Simulation summary

When a Sb_Bi center in alpha-LiBi (1 of 16 replaced) is calculated with r2SCAN meta-GGA, the near-Fermi-level density of states (DOS, window half-width ≈ 0.4 eV) is 0.331 states/eV per atom. When ScRh₄Ga₃ in R3̄m is calculated with r2SCAN meta-GGA, the near-Fermi-level density of states (DOS, window half-width ≈ 0.4 eV) is 0.315 states/eV per atom. We ran r2SCAN meta-GGA on a P_N center (next to 4 Hf and 2 Zr) in Hf₂Zr₂NbN₅ in I4mm (1 of 25 replaced) and found that its near-Fermi-level density of states (DOS, window half-width ≈ 0.4 eV) is 0.306 states/eV per atom. We ran AM05 on a Ge_Sn center in MnCo₂Sn in P4/mmm (12.5% Ge doping) and found that its near-Fermi-level density of states (DOS, window half-width ≈ 0.4 eV) is 0.583 states/eV per atom, its DOS spin polarization near EF is 26.21 %, its M_tot per cell is 40.02 Bohr magnetons and its max. atomic spin moment ms is 3.155 Bohr magnetons. We ran DFT-LDA on Hf₄CoZn in P4/mmm and found that its near-Fermi-level density of states (DOS, window half-width ≈ 0.4 eV) is 0.787 states/eV per atom, its DOS spin polarization near EF is -3.33 % and its max. atomic spin moment ms is 0.248 Bohr magnetons. We ran DFT (PBEsol) on a Mg_In center (site 1 of 2) in MnPt₁₂In₃ in P4/mmm (1 of 6 replaced) and found that its near-Fermi-level density of states (DOS, window half-width ≈ 0.4 eV) is 0.713 states/eV per atom, its DOS spin polarization near EF is 13.63 %, its M_tot per cell is 7.717 Bohr magnetons and its max. atomic spin moment ms is 3.669 Bohr magnetons. We ran r²SCAN+rVV10 on a neutral Te vacancy (next to 3 Hf) in HfPtTe4 in P-3m1 (24-atom cell) and found that its near-Fermi-level density of states (DOS, window half-width ≈ 0.4 eV) is 0.330 states/eV per atom. When a neutral Mg vacancy (site 4 of 5) in Mg15Bi in P-6m2 (32-atom cell) is calculated with DFT (PBEsol), the near-Fermi-level density of states (DOS, window half-width ≈ 0.4 eV) is 0.448 states/eV per atom. When a P_Se center (next to 3 Mo and 1 Y) in Chevrel-phase YMo₆Se₈ (1 of 16 replaced) is calculated with DFT-LDA, the near-Fermi-level density of states (DOS, window half-width ≈ 0.4 eV) is 0.353 states/eV per atom. We ran HSE06 hybrid DFT on a v_O⁰ center (next to 2 Ga and 2 V) in VGa₂O₄ in Imma (cell size N_atoms = 28) and found that its near-Fermi-level density of states (DOS, window half-width ≈ 0.4 eV) is 0.009 states/eV per atom, its M_tot per cell is 0.000 Bohr magnetons and its max. atomic spin moment ms is 2.307 Bohr magnetons. We ran optPBE-vdW on a Ga_Ta center in Ta₂Si (ditantalum silicide) in I4/mcm (1 of 16 replaced) and found that its near-Fermi-level density of states (DOS, window half-width ≈ 0.4 eV) is 0.580 states/eV per atom. We ran BLYP on a Pdᵢ⁰ center in Ba₅Pd₂Bi in Fmmm (cell size N_atoms = 32) and found that its near-Fermi-level density of states (DOS, window half-width ≈ 0.4 eV) is 0.727 states/eV per atom.